Simulation summary

Within DFT (PBEsol), MgThN2 (space group Pmmn) (remark: doubtful) is found to have a static relative permittivity of 23.1.